[r2SCAN] MnFeGe (No. 62): mean atoms-in-molecules (AIM) charge on Mn = 0.43 e, mean atoms-in-molecules (AIM) charge on Fe = 0.10 e, mean atoms-in-molecules (AIM) charge on Ge = -0.54 e
[r2SCAN] Ca3Au4Zn7 (No. 12): mean atoms-in-molecules (AIM) charge on Ca = 1.42 e, mean atoms-in-molecules (AIM) charge on Au = -1.20 e, mean atoms-in-molecules (AIM) charge on Zn = 0.08 e